We ran transition-state theory on HSE06-D3(BJ)//r2SCAN+rVV10 on the reaction Mo(CO)6 → Mo(CO)5* + CO at a full inhibitor layer of methanesulfonic acid (bound by MeSO3H + NH2* → CH3SO3* + NH3; 3.4 per nm²), less one molecule per cell, on amorphous Si3N4 with 4.3 NH2 and 4.3 NH per nm² (1.16 nm² cell, gas at 10 Pa) (remark: not checked against measurements; its edge-sharing tetrahedra may be unusually reactive; one patch of a glass that a learned potential made; the slab has a lower form; with estimated vibrations) and found that its Arrhenius activation energy of the reaction from the adsorbed state (250 °C) is 1.54 eV, its log10 of the rate constant of the reaction from the adsorbed state in s⁻¹ (250 °C) is -2.8, its log10 of the reverse rate constant in s⁻¹ (250 °C) is 6.7 and its log10 of the reaction probability per collision (250 °C) is -12.8.
We ran transition-state theory on r2SCAN+rVV10 on the reaction Si(OH)(OtBu)3 → C12H27O4Si* + H* (by O-H scission, opening one of the surface's Si-O bonds; Si(OH)(OtBu)3 = tris(tert-butoxy)(hydroxy)silane) on amorphous SiO<sub>2</sub> with 4.1 OH per 100 Å² of surface (10 Pa gas pressure, 1.45 nm² cell) (remark: this method missed its lab check on sticking probabilities; one patch of a glass that a learned potential made; the slab has a lower form) and found that its Arrhenius activation energy of the reaction from the adsorbed state (250 °C) is 1.19 eV, its log10 of the prefactor of the reaction from the adsorbed state in s⁻¹ (250 °C) is 12.6, its log10 of the rate constant of the reaction from the adsorbed state in s⁻¹ (250 °C) is 1.1, its log10 of the reverse rate constant in s⁻¹ (250 °C) is 1.4 and its log10 of the forward rate per site in s⁻¹, ignoring the reverse reaction (250 °C) is -0.6.
When the reaction C2H3O2* + H2O → AcOH + OH* at a full inhibitor layer of acetic acid (bound by AcOH → C2H3O2* + ½ H2; 5.6 per nm²) on clean TiN(100) surface (10 Pa gas pressure, 1.78 nm² cell) is calculated with transition-state theory on r2SCAN+rVV10 (remark: this method missed its lab check on layers' densities and losses; a higher saddle may lie on the way; the saddle may be that of another motion; the top comes before the co-reactant splits), the Arrhenius activation energy of the reaction from the adsorbed state (250 °C) is 1.35 eV, the log10 of the prefactor of the reaction from the adsorbed state in s⁻¹ (250 °C) is 12.7, the log10 of the rate constant of the reaction from the adsorbed state in s⁻¹ (250 °C) is -0.3, the log10 of the reverse rate constant in s⁻¹ (250 °C) is 11.5 and the log10 of the reaction probability per collision (250 °C) is -12.7.
When the reaction MoCl5 → MoCl4* + Cl* at a full inhibitor layer of 1,3-diisopropylimidazol-2-ylidene (bound by IiPr → C9H15N2* + ½ H2; 1.3 per nm²) on clean W(110) surface (10 Pa gas pressure, 1.48 nm² cell) is calculated with transition-state theory on rev-vdW-DF2//r2SCAN+rVV10 (remark: not checked against measurements; an unconfirmed saddle; the inhibitors move aside, over an unknown barrier; with estimated vibrations), the Arrhenius activation energy of the reaction from the adsorbed state (400 °C) is 0.17 eV, the log10 of the rate constant of the reaction from the adsorbed state in s⁻¹ (400 °C) is 12.0 and the log10 of the reaction probability per collision (400 °C) is 0.0.
We ran transition-state theory on r2SCAN+rVV10 on the reaction Si(nPr)(OMe)3 → C6H15O3Si* + H* (by C-H scission; Si(nPr)(OMe)3 = trimethoxy(propyl)silane) on bare Ru(0001) (1.01 nm² cell, gas at 10 Pa) (remark: this method missed its lab check on sticking probabilities; with estimated vibrations) and found that its Arrhenius activation energy of the reaction from the adsorbed state (250 °C) is 0.33 eV, its log10 of the prefactor of the reaction from the adsorbed state in s⁻¹ (250 °C) is 11.0, its log10 of the rate constant of the reaction from the adsorbed state in s⁻¹ (250 °C) is 7.8, its log10 of the reverse rate constant in s⁻¹ (250 °C) is 3.2 and its log10 of the reaction probability per collision (250 °C) is 0.0.
We ran transition-state theory on r2SCAN+rVV10 on the reaction [C6H6N]* + Mo(C6H6)2 → [C6H6N]Mo(C6H6)* + C6H6 at a full inhibitor layer of aniline (bound by aniline + OH* → C6H6N* + H2O; 4.5 per nm²) on amorphous Al<sub>2</sub>O<sub>3</sub> with 7.2 OH per 100 Å² of surface (10 Pa gas pressure, 1.11 nm² cell) (remark: not checked against measurements; a higher saddle may lie on the way; from a constrained structure, not a true saddle; one patch of a glass that a learned potential made; the slab has a lower form; with estimated vibrations) and found that its Arrhenius activation energy of the reaction from the adsorbed state (250 °C) is 5.39 eV, its log10 of the prefactor of the reaction from the adsorbed state in s⁻¹ (250 °C) is 13.5, its log10 of the rate constant of the reaction from the adsorbed state in s⁻¹ (250 °C) is -38.5 and its log10 of the reverse rate constant in s⁻¹ (250 °C) is -15.3.
We ran transition-state theory on HSE06-D3(BJ)//r2SCAN+rVV10 on the reaction O-H* + HfCl4 → O-HfCl3* + HCl on amorphous HfO<sub>2</sub> with 6.7 OH per 100 Å² of surface (10 Pa gas pressure, 1.19 nm² cell) (remark: r2SCAN+rVV10 missed its lab check on sticking probabilities; one patch of a glass that a learned potential made) and found that its Arrhenius activation energy of the reaction from the adsorbed state (250 °C) is 1.15 eV, its log10 of the rate constant of the reaction from the adsorbed state in s⁻¹ (250 °C) is 1.4, its log10 of the reverse rate constant in s⁻¹ (250 °C) is 10.2 and its log10 of the reaction probability per collision (250 °C) is 0.0.